First-principles data

We ran DFT-r2SCAN on an O atom (bonded to 4 Zn; 2.99 Å from the defect) at an O vacancy with one H 2.5 Å away (charge -1; as H on metal; the missing O was bonded to 1 In and 3 Zn; the metals nearest to the vacant site are In at 1.6 Å, Zn at 1.8 Å, Zn at 1.8 Å, Zn at 2.1 Å and In at 3.4 Å) in amorphous In-Zn oxide (In:Zn = 1:2) (remark: not checked against measurements; a learned potential made the glass; it may ionize in a larger cell; metals trap two of the electrons, and in HSE06 such forms are almost never as stable as charge +1; without the cell's charged background, about 0.2 eV higher per unit of positive charge; with the core hole its sign may differ) and found that its initial-state O 1s core-level binding energy shift relative to the O average in the defect-free film is 0.16 eV and its O 1s BE shift (initial state only, same atom, defective minus pristine) is -0.13 eV.
When an O atom (bonded to 2 In and 1 Ga; 3.19 Å from the defect) at an O vacancy (charge 0; the missing O was bonded to 3 In and 1 Ga; nearest metals In at 1.7 Å, Ga at 2.1 Å, In at 2.3 Å, In at 2.4 Å and Ga at 3.0 Å) in amorphous In-Ga oxide (In:Ga = 1:2) is calculated with DFT-r2SCAN (remark: not checked against measurements; a learned potential made the glass; with the core hole its sign may differ), the initial-state O 1s core-level binding energy shift relative to the O average in the defect-free film is 0.07 eV and the O 1s BE shift (initial state only, same atom, defective minus pristine) is 0.12 eV.
When an O atom (bonded to 2 In and 1 Ga; 3.46 Å from the defect) at interstitial H (charge -1; as a hydroxyl; nearest metals Ga at 2.4 Å, Ga at 2.5 Å, Zn at 2.5 Å, In at 2.7 Å and In at 2.7 Å) in amorphous InGaZnO_x (In/Ga/Zn molar ratio 3/2/1) is calculated with DFT-r2SCAN (remark: not checked against measurements; a learned potential made the glass; it may ionize in a larger cell; metals trap two of the electrons, and in HSE06 such forms are almost never as stable as charge +1; without the cell's charged background, about 0.2 eV higher per unit of positive charge; with the core hole its sign may differ), the initial-state O 1s core-level binding energy shift relative to the O average in the defect-free film is -0.62 eV and the O 1s BE shift (initial state only, same atom, defective minus pristine) is -0.18 eV.
When an O atom (bonded to 1 Ga and 2 Zn; to 1 Ga and 3 Zn without the defect; 2.71 Å from the defect) at an O vacancy (charge +2; the missing O was bonded to 2 Ga and 1 Zn; nearest metals Zn at 2.1 Å, Ga at 2.1 Å, Ga at 2.5 Å, Ga at 3.1 Å and Ga at 3.7 Å) in non-crystalline Ga-Zn oxide of metal composition Ga:Zn = 1:1 is calculated with DFT-r2SCAN (remark: not checked against measurements; a learned potential made the glass; includes a lasting rearrangement of the glass; without the cell's charged background, about 0.2 eV higher per unit of positive charge; with the core hole its sign may differ), the initial-state O 1s core-level binding energy shift relative to the O average in the defect-free film is -0.28 eV and the O 1s BE shift (initial state only, same atom, defective minus pristine) is -0.23 eV.
When an O atom (bonded to 1 Ga and 2 Zn; 3.46 Å from the defect) at an O vacancy holding one H (charge +1; as H on metal; the missing O was bonded to 4 Zn; nearest metals Zn at 1.7 Å, Zn at 2.0 Å, Zn at 2.2 Å, Zn at 2.7 Å and Zn at 3.2 Å) in non-crystalline Ga-Zn oxide of metal composition Ga:Zn = 1:2 is calculated with DFT-r2SCAN (remark: not checked against measurements; a learned potential made the glass; without the cell's charged background, about 0.2 eV higher per unit of positive charge; with the core hole its sign may differ), the initial-state O 1s core-level binding energy shift relative to the O average in the defect-free film is 0.23 eV and the O 1s BE shift (initial state only, same atom, defective minus pristine) is 0.02 eV.
We ran DFT-r2SCAN on an O atom (neighbours Ga at 1.91 Å (which has 5 O), Ga at 1.97 Å (6 O), Ga at 2.02 Å (5 O), Zn at 2.17 Å (5 O)) in amorphous InGaZnO_x (In/Ga/Zn molar ratio 1/4/1) (quenched structure 7, no defects) (remark: not checked against measurements; a learned potential made the glass) and found that its initial-state O 1s core-level binding energy shift relative to the O average in the defect-free film is -0.63 eV.
When an O atom (bonded to 3 Ga; 2.93 Å from the defect) at an O vacancy holding one H (charge -1; as H on metal; the missing O was bonded to 3 Ga; nearest metals Ga at 2.0 Å, Ga at 2.2 Å, Ga at 2.2 Å, Ga at 3.4 Å and In at 3.5 Å) in non-crystalline In-Ga oxide of metal composition In:Ga = 1:5 is calculated with DFT-r2SCAN (remark: not checked against measurements; a learned potential made the glass; it may ionize in a larger cell; metals trap two of the electrons, and in HSE06 such forms are almost never as stable as charge +1; without the cell's charged background, about 0.2 eV higher per unit of positive charge; with the core hole its sign may differ), the initial-state O 1s core-level binding energy shift relative to the O average in the defect-free film is 0.02 eV and the O 1s BE shift (initial state only, same atom, defective minus pristine) is -0.13 eV.
When an O atom (bonded to 2 In and 2 Zn; 3.53 Å from the defect) at an O vacancy with one H 2.7 Å away (charge -1; as H on metal; the missing O was bonded to 1 Ga and 2 Zn; the metals nearest to the vacant site are Ga at 1.4 Å, Zn at 1.8 Å, Ga at 2.9 Å, Zn at 3.4 Å and Ga at 3.7 Å) in amorphous InGaZnO4 of low density (5.53 g/cm³) is calculated with DFT-r2SCAN (remark: not checked against measurements; a learned potential made the glass; metals trap two of the electrons, and in HSE06 such forms are almost never as stable as charge +1; without the cell's charged background, about 0.2 eV higher per unit of positive charge; with the core hole its sign may differ), the initial-state O 1s core-level binding energy shift relative to the O average in the defect-free film is 0.07 eV and the O 1s BE shift (initial state only, same atom, defective minus pristine) is -0.44 eV.
When an O atom (bonded to 3 Ga; 3.15 Å from the defect) at an O vacancy (charge +2; the missing O was bonded to 3 Ga; nearest metals Ga at 2.1 Å, Ga at 2.6 Å, Ga at 2.7 Å, Ga at 2.9 Å and Ga at 3.8 Å) in amorphous Ga-Zn oxide (Ga:Zn = 5:1) is calculated with DFT-r2SCAN (remark: not checked against measurements; a learned potential made the glass; includes a lasting rearrangement of the glass; without the cell's charged background, about 0.2 eV higher per unit of positive charge; with the core hole its sign may differ), the initial-state O 1s core-level binding energy shift relative to the O average in the defect-free film is 0.18 eV and the O 1s BE shift (initial state only, same atom, defective minus pristine) is 0.40 eV.
When an O atom (bonded to 3 Ga; 3.50 Å from the defect) at interstitial H (charge +1; as a hydroxyl; nearest metals Ga at 2.4 Å, Ga at 2.8 Å, Ga at 2.8 Å, Zn at 2.8 Å and Ga at 2.9 Å) in amorphous InGaZnO_x (In/Ga/Zn molar ratio 1/2/1) is calculated with DFT-r2SCAN (remark: not checked against measurements; a learned potential made the glass; includes a lasting rearrangement of the glass; without the cell's charged background, about 0.2 eV higher per unit of positive charge; with the core hole its sign may differ), the initial-state O 1s core-level binding energy shift relative to the O average in the defect-free film is 0.36 eV and the O 1s BE shift (initial state only, same atom, defective minus pristine) is 0.12 eV.
We ran DFT-r2SCAN on an O atom (neighbours Ga at 1.92 Å (which has 4 O), Zn at 1.94 Å (4 O), Zn at 2.00 Å (4 O), Zn at 2.16 Å (4 O)) in non-crystalline Ga-Zn oxide of metal composition Ga:Zn = 2:1 (quenched structure 4, no defects) (remark: not checked against measurements; a learned potential made the glass) and found that its initial-state O 1s core-level binding energy shift relative to the O average in the defect-free film is 0.38 eV.
We ran DFT-r2SCAN on an O atom (bonded to 1 In and 2 Ga; 3.94 Å from the defect) at an O vacancy (charge +2; the missing O was bonded to 2 In and 2 Zn; nearest metals In at 1.8 Å, Zn at 2.0 Å, Zn at 2.3 Å, In at 3.0 Å and Ga at 3.3 Å) in amorphous In-Ga-Zn oxide (In:Ga:Zn = 2:3:1) (remark: not checked against measurements; a learned potential made the glass; without the cell's charged background, about 0.2 eV higher per unit of positive charge; with the core hole its sign may differ) and found that its initial-state O 1s core-level binding energy shift relative to the O average in the defect-free film is -0.27 eV and its O 1s BE shift (initial state only, same atom, defective minus pristine) is -0.55 eV.